First-principles data

formula; case; method; remark; quadrupole coupling constant C_Q of ¹¹⁵In [MHz]; EFG asymmetry parameter η
low-density a-InGaZnO4 model with ρ = 4.75 g·cm⁻³; In atom (bonded to 5 O at 2.03 to 2.20 Å), defect-free, quenched sample 2; DFT (r2SCAN); "such values missed their lab check, which had only other elements; a learned potential made the glass"; -276; 0.24